Simulation summary

We ran PBEsol on a (100) film of BaAgCuSb2 (about 7 Å thick (on the ordered crystal's own axes), with Co for the outermost Cu) and found that its mean distance to the nearest neighbour is 2.747 Å, its height between the outermost atoms is 4.948 Å and its distance from a replaced site to the nearest atom of the rest of the film is 2.451 Å.

When Cd substituting for In in ScInS2 in R-3m (1 in 7) is calculated with PET-OMat-S (machine-learned potential) (remark: doubtful: the cell's symmetry or starting geometry may have kept it from a lower structure), the substitution energy is 0.64 eV.

We ran PBEsol on the (010) surface of Ca5LaN4 in C2/m (5.4 Å film) and found that its density of states within about 0.2 eV of the Fermi level is 0.287 states/eV per atom.

We ran PBEsol on the neutral point defect Y_i in Y8SiSe3S4 in R-3m (vs. pure elements, 32 atoms/cell) and found that its defect formation energy is 5.53 eV.

When Al3BP3As in Pmm2 is calculated with PET-OMAD-S (machine-learned potential), the shear modulus (Hill average) is 48.97 GPa, the Young's modulus (Hill average) is 124.7 GPa, the Poisson's ratio (Hill average) is 0.273, the Vickers hardness (empirical estimate) is 7.395 GPa, the longitudinal speed of sound in a polycrystal is 7.351 km/s and the transverse speed of sound in a polycrystal is 4.109 km/s.

We ran PBEsol on Hf5TiC3N3 in P3m1 and found that its density of states within about 0.4 eV of the Fermi level is 0.249 states/eV per atom.

We ran SevenNet-0 (machine-learned potential) on Cd2Sn2AsP3 in Fmm2 and found that its transverse speed of sound in a polycrystal is 1.899 km/s and its elastic Debye temperature is 212.2 K.

We ran HSE06 on the neutral point defect Cr_Ta (site 2 of 3) in CrNb2Ta3C6 in P3m1 (vs. pure elements, 48 atoms/cell) (remark: doubtful: it includes the strain energy of another functional's geometry) and found that its defect formation energy is 2.06 eV.

When a nanosheet of SnMo2WS8 in Pm (N = 2 layers) is calculated with mBEEF, the ionization potential is 6.12 eV.

When a (10-10) slab of Ag2LaMg in P63/mmc (12.5 Å thick film) is calculated with PBEsol, the calculated band gap is 0.00 eV.

When Mo2CrIr5 in Amm2 is calculated with PBEsol, the density of states within about 0.4 eV of the Fermi level is 0.688 states/eV per atom.

We ran r2SCAN on ordered Cd0.25Zn0.75Se0.625S0.125Te0.25 in Cm and found that its volume is 25.2 Å³ per atom.

When a nanosheet of TeSe2 is calculated with LDA, the ionization potential is 5.83 eV.

When S substituting for C in Ni3C in R-3c (1 in 8) is calculated with r2SCAN, the density of states within about 0.4 eV of the Fermi level is 0.579 states/eV per atom.

When the point defect Lu_La (12-fold site) in Cu3PdLa3 in C2 (1 in every 15 substituted) is calculated with HSE06, the density of states within about 0.4 eV of the Fermi level is 0.650 states/eV per atom.

We ran r2SCAN on the point defect Ge_Sb (site 3 of 3) in ordered Ga0.8Al0.2Sb in F222 (1 in every 15 substituted) and found that its lattice constant a is 3.150 Å, its lattice constant b is 7.653 Å, its lattice constant c is 38.39 Å, its mean distance from the doped site to its 6 nearest neighbours is 2.780 Å and its change in volume per atom is -1.407 %.